DFT results

formula & space group & case & functional & calculated band-gap energy [eV] \\
\hline
Bi$_2$NaLiTe$_4$ & Imma, no. 74 & Imma order with 62% unlike pairs & HSE06 & 0.00 \\